Q: What does r2SCAN give for MgNbIr2 (#139)?
A: The ΔE_f is -0.60 eV atom⁻¹.